compound, system, theory, remark, "imaginary wavenumber of O with the host held fixed, lowest of its three modes [cm^-1]", "ν2 of O (fixed host, ν1 ≤ ν2 ≤ ν3) [cm^-1]", vibration frequency of the stiffest of the three oxygen modes in a static host [cm^-1]
additional O atom in a-Cu50Ta50, "in one cell, at the highest saddle of the easiest endless path, with nearby atoms Cu 1.93, Ta 2.01, Ta 2.06, Ta 2.36 Å away", r2SCAN, a learned potential made the glass, 202, 426, 548